First-principles data

Within r²SCAN+rVV10, one In atom on free-standing pristine monolayer 1H-MoSe2 (where it lands, in a periodic sheet of 81 atoms) (remark: the spin state depends on the k-mesh) is found to have a top filled electronic level, measured from the vacuum level on the side where the atom sits of -3.78 eV and a lowest unoccupied molecular orbital (LUMO) energy with respect to the vacuum on the atom's side of the sheet of -3.66 eV.
lone antimony atom on a free-standing one-layer 1T-SnS2 membrane with one missing S atom in the top face (at the site where it settles coming from above, 47 atoms per repeat unit of the sheet) was studied in r²SCAN+rVV10, where its top filled electronic level, measured from the vacuum level on the side where the atom sits equals -6.22 eV and its lowest unoccupied molecular orbital (LUMO) energy with respect to the vacuum on the atom's side of the sheet equals -5.58 eV.
Within r²SCAN+rVV10, one Li atom on free-standing monolayer 1H-MoS2 with one S vacancy in the top face, under 2% biaxial tensile strain (at the site where it settles coming from above, 80 atoms per repeat unit of the sheet) is found to have a top filled electronic level, measured from the vacuum level on the side where the atom sits of -5.24 eV and a lowest unoccupied molecular orbital (LUMO) energy with respect to the vacuum on the atom's side of the sheet of -4.64 eV.
Within HSE06+rVV10 on r²SCAN+rVV10 geometries, one W atom on free-standing monolayer 1H-WS2 with a vacancy of one W and three of its S neighbours (cut from the upper face) (at the site where it settles coming from above, 77 atoms per repeat unit of the sheet) is found to have a top filled electronic level, measured from the vacuum level on the side where the atom sits of -5.75 eV and a lowest unoccupied molecular orbital (LUMO) energy with respect to the vacuum on the atom's side of the sheet of -5.03 eV.
Within r²SCAN+rVV10, single Au atom on free-standing monolayer 1H-WSe2 with a single W vacancy (at the site where it settles coming from above, 80 atoms per repeat unit of the sheet) is found to have a top filled electronic level, measured from the vacuum level on the side where the atom sits of -4.90 eV and a lowest unoccupied molecular orbital (LUMO) energy with respect to the vacuum on the atom's side of the sheet of -4.51 eV.
one Pd adatom on free-standing monolayer 1H-MoS2 with a 21.8° pentagon-heptagon tilt boundary containing S-S bonds (adsorption configuration, supercell of 120 atoms excluding the adatom) was studied in HSE06+rVV10 on r²SCAN+rVV10 geometries (remark: the cell has a second, opposite boundary; the spin state depends on the k-mesh), where its top filled electronic level, measured from the vacuum level on the side where the atom sits equals -5.81 eV and its lowest unoccupied molecular orbital (LUMO) energy with respect to the vacuum on the atom's side of the sheet equals -5.41 eV.
single Ga atom on freestanding monolayer 1H-MoS2 with an O_S substitutional defect in the upper face (at the site where it settles coming from above, 81 atoms per repeat unit of the sheet) was studied in r²SCAN+rVV10 (remark: the spin state depends on the k-mesh), where its top filled electronic level, measured from the vacuum level on the side where the atom sits equals -4.33 eV and its lowest unoccupied molecular orbital (LUMO) energy with respect to the vacuum on the atom's side of the sheet equals -4.24 eV.
Within r²SCAN+rVV10, one Ru atom on suspended single-layer 1H-MoS2 with a vacancy cluster of one Mo plus three nearest-neighbour S atoms, cut from the top face (at the site where it settles coming from above, 77 atoms per repeat unit of the sheet) is found to have a top filled electronic level, measured from the vacuum level on the side where the atom sits of -5.78 eV and a lowest unoccupied molecular orbital (LUMO) energy with respect to the vacuum on the atom's side of the sheet of -5.29 eV.
Within r²SCAN+rVV10, lone Hf adatom on a suspended h-BN sheet, one layer thick, with a tetravacancy of one N and its three neighbours, its 6 edge atoms each saturated with one H (adsorption configuration, supercell of 74 atoms excluding the adatom) is found to have a top filled electronic level, measured from the vacuum level on the side where the atom sits of -3.83 eV and a lowest unoccupied molecular orbital (LUMO) energy with respect to the vacuum on the atom's side of the sheet of -2.37 eV.
Within HSE06+rVV10 on r²SCAN+rVV10 geometries, one K atom on free-standing monolayer 1H-MoS2 with a 21.8° tilt boundary of pentagons and heptagons, with Mo-Mo bonds (where it lands, in a periodic sheet of 120 atoms) (remark: the cell has a second, opposite boundary) is found to have a top filled electronic level, measured from the vacuum level on the side where the atom sits of -5.29 eV and a lowest unoccupied molecular orbital (LUMO) energy with respect to the vacuum on the atom's side of the sheet of -4.61 eV.
isolated K atom on substrate-free single-layer h-BN with a 21.8° misorientation tilt boundary of pentagons and heptagons having homonuclear B-B bonds (at the site where it settles coming from above, 96 atoms per repeat unit of the sheet) was studied in r²SCAN+rVV10 (remark: the cell has a second, opposite boundary), where its top filled electronic level, measured from the vacuum level on the side where the atom sits equals -2.25 eV and its lowest unoccupied molecular orbital (LUMO) energy with respect to the vacuum on the atom's side of the sheet equals -1.64 eV.
Within r²SCAN+rVV10, single Mn atom on free-standing ML 1H-WS2 with a pair of nearest-neighbour vacant S columns (adsorption configuration, supercell of 77 atoms excluding the adatom) is found to have a top filled electronic level, measured from the vacuum level on the side where the atom sits of -5.36 eV and a lowest unoccupied molecular orbital (LUMO) energy with respect to the vacuum on the atom's side of the sheet of -4.65 eV.
one Ir atom on free-standing single-layer 1T-PtSe2 with one Pt atom removed (at the site where it settles coming from above, 47 atoms per repeat unit of the sheet) was studied in r²SCAN+rVV10, where its top filled electronic level, measured from the vacuum level on the side where the atom sits equals -5.27 eV and its lowest unoccupied molecular orbital (LUMO) energy with respect to the vacuum on the atom's side of the sheet equals -4.64 eV.
single Ag atom on freestanding monolayer 1H-WS2 with an O_S substitutional defect in the upper face (at the site where it settles coming from above, 81 atoms per repeat unit of the sheet) was studied in r²SCAN+rVV10, where its top filled electronic level, measured from the vacuum level on the side where the atom sits equals -4.46 eV and its lowest unoccupied molecular orbital (LUMO) energy with respect to the vacuum on the atom's side of the sheet equals -3.99 eV.
Within HSE06+rVV10 on r²SCAN+rVV10 geometries, single Cu atom on free-standing ML 1H-WS2 with a pair of nearest-neighbour vacant S columns (adsorption configuration, supercell of 77 atoms excluding the adatom) is found to have a top filled electronic level, measured from the vacuum level on the side where the atom sits of -5.57 eV and a lowest unoccupied molecular orbital (LUMO) energy with respect to the vacuum on the atom's side of the sheet of -4.71 eV.
single Al atom on freestanding monolayer 1H-WSe2 with an O_Se substitutional defect in the upper face (at the site where it settles coming from above, 81 atoms per repeat unit of the sheet) was studied in r²SCAN+rVV10 (remark: the spin state depends on the k-mesh), where its top filled electronic level, measured from the vacuum level on the side where the atom sits equals -3.76 eV and its lowest unoccupied molecular orbital (LUMO) energy with respect to the vacuum on the atom's side of the sheet equals -3.67 eV.
one Na atom on free-standing single-layer h-BN with a one-ring hole of six atoms, mono-H-terminated at its 6 rim atoms (adsorption configuration, supercell of 72 atoms excluding the adatom) was studied in r²SCAN+rVV10, where its top filled electronic level, measured from the vacuum level on the side where the atom sits equals -3.13 eV and its lowest unoccupied molecular orbital (LUMO) energy with respect to the vacuum on the atom's side of the sheet equals -1.91 eV.
one Ir atom on suspended single-layer 1H-MoS2 with a vacancy cluster of one Mo plus three nearest-neighbour S atoms, cut from the top face (at the site where it settles coming from above, 77 atoms per repeat unit of the sheet) was studied in HSE06+rVV10 on r²SCAN+rVV10 geometries, where its top filled electronic level, measured from the vacuum level on the side where the atom sits equals -6.07 eV and its lowest unoccupied molecular orbital (LUMO) energy with respect to the vacuum on the atom's side of the sheet equals -5.24 eV.
Within r²SCAN+rVV10, single Cs atom on free-standing ML 1H-MoS2 with a pair of nearest-neighbour vacant S columns (adsorption configuration, supercell of 77 atoms excluding the adatom) is found to have a top filled electronic level, measured from the vacuum level on the side where the atom sits of -4.68 eV and a lowest unoccupied molecular orbital (LUMO) energy with respect to the vacuum on the atom's side of the sheet of -4.08 eV.
Within HSE06+rVV10 on r²SCAN+rVV10 geometries, one Mn atom on a free-standing GaS monolayer missing one S atom from its upper face (at the site where it settles coming from above, 63 atoms per repeat unit of the sheet) is found to have a top filled electronic level, measured from the vacuum level on the side where the atom sits of -5.63 eV and a lowest unoccupied molecular orbital (LUMO) energy with respect to the vacuum on the atom's side of the sheet of -3.66 eV.
lone aluminum atom on a free-standing one-layer 1T-PtSe2 membrane with one missing Se atom in the top face (at the site where it settles coming from above, 47 atoms per repeat unit of the sheet) was studied in HSE06+rVV10 on r²SCAN+rVV10 geometries, where its top filled electronic level, measured from the vacuum level on the side where the atom sits equals -5.45 eV and its lowest unoccupied molecular orbital (LUMO) energy with respect to the vacuum on the atom's side of the sheet equals -5.13 eV.
one Pd atom on free-standing pristine monolayer 1H-WSe2, at 6% biaxial tension (where it lands, in a periodic sheet of 81 atoms) was studied in r²SCAN+rVV10, where its top filled electronic level, measured from the vacuum level on the side where the atom sits equals -5.15 eV and its lowest unoccupied molecular orbital (LUMO) energy with respect to the vacuum on the atom's side of the sheet equals -4.45 eV.
Within r²SCAN+rVV10, one Bi atom on defect-free freestanding single-layer GaSe (adsorption configuration, supercell of 64 atoms excluding the adatom) is found to have a top filled electronic level, measured from the vacuum level on the side where the atom sits of -5.26 eV and a lowest unoccupied molecular orbital (LUMO) energy with respect to the vacuum on the atom's side of the sheet of -3.55 eV.
one Ag atom on suspended single-layer 1H-WSe2 with a vacancy cluster of one W plus its six nearest-neighbour Se atoms (adsorption configuration, supercell of 74 atoms excluding the adatom) was studied in r²SCAN+rVV10, where its top filled electronic level, measured from the vacuum level on the side where the atom sits equals -5.30 eV and its lowest unoccupied molecular orbital (LUMO) energy with respect to the vacuum on the atom's side of the sheet equals -4.94 eV.